DFT results

monoclinic SnPb$_2$Hg (010) surface (Cm, #8), 5.1-Å-thick slab | PBEsol | surface formation energy 0.38 J m-2
rhombohedral InAgGe$_2$O$_6$ (11$\bar{2}$0) surface (R$\bar{3}$, #148), 5.2-Å-thick slab | PBEsol | surface formation energy 0.53 J m-2
tetragonal Mn$_2$As (100) surface (P4/nmm, #129), 8.9-Å-thick slab | WC (remark: doubtful: it includes the strain energy of another functional's geometry) | surface formation energy 1.75 J m-2
cubic CsCl (110) surface (Pm$\bar{3}$m, #221), 16.8-Å-thick slab | PET-OMat-S (machine-learned potential) | surface formation energy 0.14 J m-2
NaTh3 (Pm-3m), (111) surface, 11.4 Å film | r²SCAN | surface formation energy 0.83 J m-2
cubic ZrOS (001) surface (P2$_1$3, #198), 11.4-Å-thick slab | SevenNet-0+D3(BJ) (machine-learned potential) | surface formation energy 1.66 J m-2
rhombohedral Al$_2$CS (11$\bar{2}$0) surface (R3m, #160), 6.8-Å-thick slab | LDA | surface formation energy 1.30 J m-2
hexagonal WZrN$_2$ (11$\bar{2}$0) surface (P$\bar{6}$m2, #187), 3.6-Å-thick slab | PBE (remark: doubtful: it includes the strain energy of another functional's geometry) | surface formation energy 1.36 J m-2
tetragonal TiLiO$_2$ (110) surface (P4/mmm, #123), 8.4-Å-thick slab | MACE-MPA-0 (machine-learned potential) | surface formation energy 0.44 J m-2
tetragonal AlCo$_2$Ta (110) surface (P4/mmm, #123), 7.9-Å-thick slab | PET-OMAD-S (machine-learned potential) | surface formation energy 2.45 J m-2
rock-salt AgCl (Fm-3m), (001) surface, 11.2 Å film | PBE | surface formation energy 0.12 J m-2
orthorhombic PdPtSi$_2$ (010) surface (Pmc2$_1$, #26), 6.1-Å-thick slab | LDA (remark: doubtful: it includes the strain energy of another functional's geometry) | surface formation energy 2.30 J m-2
orthorhombic CaH$_2$ (010) surface, 5.3-Å-thick slab | LDA (remark: doubtful: it includes the strain energy of another functional's geometry) | surface formation energy 0.88 J m-2
tetragonal ordered Sc$_{0.6}$In$_{0.2}$Al$_{0.2}$N (110) surface (I4mm, #107), 6.7-Å-thick slab | PBEsol | surface formation energy 1.09 J m-2
orthorhombic GaHf$_2$Si (100) surface (Pmn2$_1$, #31), 3.7-Å-thick slab | PBE (remark: doubtful: it includes the strain energy of another functional's geometry) | surface formation energy 1.87 J m-2
monoclinic Bi$_2$O$_3$ (100) surface, 10.8-Å-thick slab | SevenNet-l3i5 (machine-learned potential) | surface formation energy 0.41 J m-2
rutile GeO$_2$ (001) surface, 7.3-Å-thick slab | PBE+D3 (remark: doubtful: it includes the strain energy of another functional's geometry) | surface formation energy 2.29 J m-2
C54 TiSi$_2$ (100) surface, 9.5-Å-thick slab | PBEsol | surface formation energy 2.37 J m-2
rocksalt SnSe (001) surface, 8.9-Å-thick slab | PW91 (remark: doubtful: it includes the strain energy of another functional's geometry) | surface formation energy 0.21 J m-2
B20 RhGe (001) surface, 4.8-Å-thick slab | PBE (remark: doubtful: it includes the strain energy of another functional's geometry) | surface formation energy 1.02 J m-2
orthorhombic SiC (100) surface (Ama2, #40), 4.3-Å-thick slab | PET-OMat-S (machine-learned potential) | surface formation energy 0.49 J m-2 [experimental value: SiC (phase not stated): mean surface energy = 2.8 J/m² (ceramic)]
tetragonal ordered Hf$_{0.2}$Zr$_{0.8}$O$_2$ (100) surface (I4/m, #87), 8.0-Å-thick slab | LDA (remark: doubtful: it includes the strain energy of another functional's geometry) | surface formation energy 2.68 J m-2
LiBiO3 (R-3c), (11-20) surface, 8.2 Å film | LDA (remark: doubtful: it includes the strain energy of another functional's geometry) | surface formation energy 1.36 J m-2
orthorhombic WNb (010) surface (Cmme, #67), 9.1-Å-thick slab | PBE | surface formation energy 2.68 J m-2
WGe2 (I4/mmm), (100) surface, 5.0 Å film | PET-MAD-S 1.6 (machine-learned potential) | surface formation energy 1.80 J m-2
monoclinic AlSc$_2$N$_3$ (010) surface (C2/c, #15), 13.9-Å-thick slab | PBEsol | surface formation energy 2.72 J m-2
fcc Ti (110) surface, 8.6-Å-thick slab | MEAM (force field) | surface formation energy 2.59 J m-2 [experimental value: Ti (phase not stated): mean surface energy = 1.7 J/m² (high temperature, printed temperature unit doubtful)]
rhombohedral CuAu$_4$ (10$\bar{1}$1) surface (R$\bar{3}$m, #166), 5.0-Å-thick slab | PBEsol (remark: doubtful: it includes the strain energy of another functional's geometry) | surface formation energy 1.49 J m-2 [experimental value: Cu0.2Au0.8 (alloy): mean surface energy = 1.14 J/m² (1123 K)]
HfPtSi (Pnma), (010) surface, 7.7 Å film | PBEsol | surface formation energy 2.57 J m-2
hexagonal NbYN$_2$S (11$\bar{2}$0) surface (P$\bar{6}$m2, #187), 5.5-Å-thick slab | PET-OMat-S (machine-learned potential) | surface formation energy 0.86 J m-2
Sn2Ge2SeTe3 (Cm), (010) surface, 10.8 Å film | PBE | surface formation energy 0.25 J m-2
cubic In (001) surface (Im$\bar{3}$m, #229), 11.2-Å-thick slab | PBEsol | surface formation energy 0.53 J m-2 [experimental value: In (I4/mmm): mean surface energy = 0.63 J/m² (generally measured just below melting point)]